Calculated properties

Q: What does r2SCAN on HSE06 geometries give for a vacancy of O in rutile SnO2 [P42/mnm] (charge +1, spin 1/2, about C2v symmetry, nucleus: Sn with 6 O at 2.06 to 2.08 Å, 3.76 Å from the atom with the most spin, mean of 2 alike) (remark: the isotropic part lacks core polarization)?
A: The isotropic ¹¹⁹Sn hyperfine coupling a is -203 MHz and the axial ¹¹⁹Sn hyperfine coupling b (A∥ = a + 2b) is -0.61 MHz.